Calculated properties

## amorphous oxide of In and Ga in the atomic ratio 1:2, Ga atom (bonded to 5 O; to 6 O without the defect; 1.83 Å from the defect) at an O vacancy (charge +2; the missing O was bonded to 3 Ga; nearest metals Ga at 1.8 Å, Ga at 2.1 Å, Ga at 2.8 Å, In at 3.1 Å and Ga at 3.5 Å)
r2SCAN results
remark: such values missed their lab check; a learned potential made the glass
⁷¹Ga quadrupole coupling constant (C_Q): -16.2 MHz
EFG asymmetry parameter η: 0.64

## gas-phase dissociative electron attachment e⁻ + YH(OiPr)2 → Y(OiPr)2⁻ + H
r²SCAN-D4//ωB97X-D3(BJ) results
remark: not checked against measurements
thermodynamic threshold (T = 0 K): 2.14 eV

## h-BN (P63/mmc), Al-Al pair (Al_B–Al_B), at the measured lattice, charge +1, spin 1/2, about C2 symmetry, nucleus: N with 2 B at 1.42 to 1.43 Å and 1 Al at 1.77 Å, 2.63 Å from the atom with the most spin, mean of 2 alike
HSE06 results
¹⁴N isotropic hyperfine coupling constant: 10.3 MHz
dipolar hyperfine coupling T of ¹⁴N (A∥ = A_iso + 2T): 4.87 MHz
C_Q(¹⁴N): -1.41 MHz
EFG asymmetry parameter η: 0.13
site spin magnetisation (Voronoi-cell integration): 0.082 electrons
s-orbital spin population in the atom's PAW sphere: 0.005 electrons

## molybdenite (MoS2) (P63/mmc), N-Cl pair (N_S–Cl_S), 2H polytype, at the measured lattice, charge 0, C3v symmetry, local vibrational mode: the 2nd highest of 3
RPBE results
harmonic wavenumber ν̃: 547 cm-1

## monoclinic ZrO2 (P21/c), Mn on Zr's site, charge +2, spin 1/2, about C1 symmetry, nucleus: Mn with 6 O at 1.84 to 2.00 Å, part of the defect and with the most spin
r²SCAN on HSE06 geometries results
remark: not checked against measurements; the ground state is unsure; may be spin-contaminated
C_Q(⁵⁵Mn): 23.9 MHz

## an O vacancy with added NH near the interface of amorphous La2O3 on amorphous SiO2, 0.5 Å into the amorphous La2O3 from interface 1
TASK results
remark: one site in one model; the glass itself may hold the carrier; the passivant doesn't stay bonded at the defect; includes a wider rearrangement of the stack; involves a charge at which the stack's own anions bond to each other; an unsure charge correction; its depth differs with its charge; the same calculation in HSE06 missed its lab check
defect level (+5/+3) above E_V of a-La2O3: 0.75 eV

## Cu (Fm-3m), ordered alloy with Rh on 1 of 16 Cu sites, neutral Cu15Rh cell of symmetry Im-3m, in tension along [110], other stresses relaxed
r2SCAN results
true stress at 10% tensile strain: 4.95 GPa

## CH3CH2OH on Rh(111) with 9.9 preadsorbed F atoms per nm², 1.01 nm² cell
rev-vdW-DF2 results
nearest-neighbour O_ads–Rh_surf distance: 2.06 angstrom
d(C–H) in the adsorbate: 1.10 angstrom
C–C bond length in the adsorbate: 1.51 angstrom
d(C–O) in the adsorbate: 1.47 angstrom
d(O–H) in the adsorbate: 1.01 angstrom

## amorphous In-Ga-Zn oxide (In:Ga:Zn = 1:4:1), O atom (bonded to 1 In and 3 Ga; 2.41 Å from the defect) at interstitial H (charge -1; as H on metal; nearest metals Ga at 1.6 Å, Ga at 1.6 Å, Ga at 2.5 Å, Ga at 3.1 Å and Ga at 3.3 Å)
HSE06 on r²SCAN geometries results
remark: such values missed their lab check; a learned potential made the glass; usually not the lowest form at this charge; includes a lasting rearrangement of the glass
¹⁷O NMR quadrupolar coupling parameter C_Q: -4.05 MHz

## amorphous oxide of Ga and Zn in the atomic ratio 1:5, O atom (neighbours Ga at 1.85 Å (which has 3 O), Ga at 1.93 Å (5 O), Zn at 2.10 Å (4 O), Zn at 2.20 Å (4 O); 2.34 Å from the defect) at an O vacancy with one H 2.4 Å away (charge 0; as H on metal; the missing O was bonded to 1 Ga and 3 Zn; the metals nearest to the vacant site are Ga at 1.7 Å, Zn at 2.1 Å, Zn at 2.1 Å, Zn at 2.5 Å and Ga at 3.2 Å)
LAK on r²SCAN geometries results
remark: a learned potential made the glass; this form is never the stable one in HSE06
s-orbital spin population in the atom's PAW sphere: 0.007 electrons
n_p↑ − n_p↓ within the atomic PAW sphere: 0.069 electrons

## the gas-phase oxidative addition Rh(EtCp) + HF → RhH(EtCp)F
ωB97M-V//ωB97X-D3(BJ) results
remark: this method missed its lab check on activation energies
enthalpy of activation at 298 K (singlet pathway, from separated reactants): 18.5 kJ mol⁻¹

## Ta2O5 (amorphous), reaction Ta-O + HCl → Ta-Cl + H-O of one molecule with one Ta-O bond, mean over 3 typical bonds
r²SCAN+rVV10 results
remark: this method missed its lab check on reaction energies; a learned potential made the glass; the search is unsure in glasses with a metal; many such bonds gave no path; at some sites the attacked bond doesn't fully break
energy of the product minus that of the free molecule plus the empty glass: 1.07 eV

## Co (P63/mmc), in shear on (0001) along [1-100], other stresses relaxed
PBEsol results
length of the most stretched Co–Co bond at 0% shear strain: 2.439 angstrom
length of the most stretched Co–Co bond at 1.4% shear strain: 2.457 angstrom
length of the most stretched Co–Co bond at 3.5% shear strain: 2.486 angstrom
length of the most stretched Co–Co bond at 7% shear strain: 2.552 angstrom
length of the most stretched Co–Co bond at 8.8% shear strain: 2.600 angstrom
length of the most stretched Co–Co bond at 9.4% shear strain: 2.620 angstrom

## one Br atom on free-standing monolayer 1H-WS2 with two S vacancies, one in each face and as close as they can be
rev-vdW-DF2 on r²SCAN+rVV10 geometries results
remark: r2SCAN+rVV10 missed the one such barrier measured; bonds of the sheet break open; new bonds form within the sheet; an electronic state is unsure; the atom probably desorbs more easily than it passes; partly strain, at r2SCAN+rVV10's lattice constant
energy barrier from its landing spot through the sheet to the opposite side: 4.73 eV

## Ru(EtCp)2 adsorbed on bare Ge(100), with buckled dimers (p(2×2)), coverage 0.78 per nm², intact
r²SCAN+rVV10 results
remark: this method missed its lab check; partly dissociated, with a bond stretched by over 18%
adsorption energy, defined as E(adsorbate/surface) − E(surface) − E(free adsorbate): -1.56 eV

## bixbyite In2O3 (Ia-3), N on O's site
DD-RSH-CAM results
remark: this charge state isn't settled
closest nitrogen–oxygen distance, charge state +5: 1.23 angstrom
distance of the N atom from the lattice site, charge +5: 2.09 angstrom

## gaseous CCl3Br, name: bromotrichloromethane
binary-encounter-Bethe (BEB) theory on G0W0 levels//ωB97X-D3(BJ) results
remark: not checked against measurements
total ionisation cross section σ_ion for 100 eV electrons: 15.2 Å²
total ionisation cross section σ_ion for 200 eV electrons: 11.7 Å²
total ionisation cross section σ_ion for 500 eV electrons: 6.64 Å²
total ionisation cross section σ_ion for 1000 eV electrons: 3.97 Å²

## initially clean rutile SnO2(110) with 0.8 O atoms per nm² each replaced by 2 F atoms, 1.29 nm² cell
rev-vdW-DF2//r²SCAN+rVV10 results
remark: sensitive to the slab's thickness
shift of the vacuum level from the unmodified surface, relative to the potential deep in the slab: 0.30 eV

## reaction SiI* + H* → HI* + Si* on Si-terminated NiSi2(111) precovered with 15.6 Si per nm², 1.15 nm² cell
rev-vdW-DF2 results
remark: this method missed its lab check on clean surfaces' barriers; the surface itself rearranges; no saddle, and the path may rise further
proposed-path barrier height with the reactants adsorbed far apart as the zero of energy: 1.68 eV

## α-quartz SiO2(0001) with 9.7 F per nm², etch step (*O)SiF3 + Cl(g) → *O• + SiClF3(g) (Cl• breaking the last Si-O back bond, from the Si side; once the site has reacted with 1 HF), 1.44 nm² cell
transition-state theory on rev-vdW-DF2//r²SCAN+rVV10 results
remark: r2SCAN+rVV10 missed its lab check on barriers; semilocal DFT tends to lower or remove radicals' barriers; the products lie above the transition state; without the halogen atom's spin-orbit coupling
log10 of the gas-surface reaction rate per open site in s⁻¹ at 1 Torr and 25 °C, gas phase as the initial state: -12.2
log10 of the gas-surface reaction rate per open site in s⁻¹ at 1 Torr and 250 °C, gas phase as the initial state: -5.2
log10 of the gas-surface reaction rate per open site in s⁻¹ at 1 Torr and 600 °C, gas phase as the initial state: -1.4

## F⁻-induced cleavage of the Si-C bond of Si(OH)3-CF3 in water (cluster model of an as-deposited or plasma-treated low-k film), 3 further explicit waters, etchant at 1 mol/L, associative path
ωB97M-V/SMD//B3LYP-D4 results
remark: this method missed its lab check
in vacuo electronic energy contribution to the free energy of activation at 25 °C: 50.0 kJ mol⁻¹
continuum solvation contribution to the Gibbs energy of activation at 25 °C: 22.8 kJ mol⁻¹
ZPE part of the Gibbs barrier (25 °C): -5.8 kJ mol⁻¹
thermal enthalpy correction to ΔG‡ (excluding ZPE) at 25 °C: -0.7 kJ mol⁻¹
ΔG‡ − ΔH‡ at 25 °C (entropic term, −TΔS‡): 1.4 kJ mol⁻¹

## Si, Li-Au pair (Li_i–Au_Si), net spin 2 μB at charge 0 and 1 μB at charge -1
r2SCAN results
remark: the spin is unsure; such values missed their lab check
E_rel (q = 0, from the q = -1 geometry): 0.08 eV
HR factor, q = 0, starting at the q = -1 geometry: 3.8
effective mode energy in charge state 0, one-dimensional 0/-1 configuration coordinate: 20 meV
E_rel (q = -1, from the q = 0 geometry): 0.06 eV
HR factor, q = -1, starting at the q = 0 geometry: 3.3
effective mode energy in charge state -1, one-dimensional 0/-1 configuration coordinate: 19 meV

## an extra Br atom in amorphous Ta36Si14N50, in one cell, at the highest saddle of the easiest endless path, with nearby atoms Si 2.23, Si 2.27, Ta 2.72, Ta 2.88, Ta 3.35, Ta 3.38, Ta 3.40 Å away, without zero-point energy
RPBE on rescaled r²SCAN geometries results
remark: not checked against measurements; a most stable site has a host atom moved to another place, and a lower one may have been missed; one hop may have a higher saddle; an unconverged hop may be higher; for H in metallic glasses such barriers are mostly above the measured ones; a learned potential made the glass
diffusion barrier: 4.22 eV

## AlN, Hf incorporated on the Al sublattice (Hf_Al), charge 0, spin 1/2, about Cs symmetry, nucleus: Hf with 5 N at 2.02 to 2.94 Å, part of the defect and with the most spin
HSE06 results
remark: hardly checked against measurements for such a metal; the orbital term is left out, and may be large; the isotropic part lacks core polarization
Hf-177 isotropic HFCC: 116 MHz
¹⁷⁷Hf anisotropic hyperfine parameter b (A∥ = a + 2b): 25.2 MHz